DFT results

Task: estimate the r2SCAN-L result for normal spinel SnMg₂O₄ (element: O).
Answer: mean ¹⁷O chemical shielding σ_iso 184 ppm and range of ¹⁷O NMR shieldings across sites 0 ppm

Q: What does r2SCAN give for Ba5In2Se8 (Fmm2)?
A: The B0 is 31 GPa.

Q: What does r2SCAN give for WVSi₄N₈ (Pmma)?
A: The atomic volume is 10.3 A^3/atom.

Task: estimate the r2SCAN+rVV10 result for AuSbTe (C2/m).
Answer: ΔEf -0.10 eV atom⁻¹

Task: estimate the r2SCAN result for the (022̄1) facet of NbBa₂TlO₆ (R3̄).
Answer: surface formation energy 1.01 J/m^2

Q: What does r2SCAN give for the (331) facet of PbRa₂ (Fm3̄m)?
A: The surface formation energy is 0.36 J/m^2.

Q: What does DD-r2SCANH with spin-orbit coupling give for Nb₂PbO₆ (P3̄)?
A: The excess of the smallest direct bandgap over the fundamental bandgap at the DD-r2SCANH level is 0.22 eV.

Q: What does r2SCAN+rVV10 give for SnCsH₃ (R3m)?
A: The atomic volume is 21.6 A^3/atom.

Task: estimate the r2SCAN+rVV10 result for Cs₂RuOsC₆N₆ (Fm3̄m).
Answer: differential Raman cross-section per unit volume of the most intense peak between 1800 and 2800 cm⁻¹ 6271.4 10⁻⁹ per cm and steradian

Task: estimate the G0W0@r2SCAN, before the exciton result for Si₃O₆At (C2/m).
Answer: calculated QP gap Eg (G₀W₀, no e–h interaction) 4.39 eV

Q: What does HSE06 give for SrHfB₂O₆ (R3̄)?
A: The calculated Eg is 7.09 eV.

Task: estimate the PBEsol, from the Fermi surface result for Zr₄Hf₂CsAs₃Te₆ (C2/m).
Answer: mean plasma energy ħω_p 2.91 eV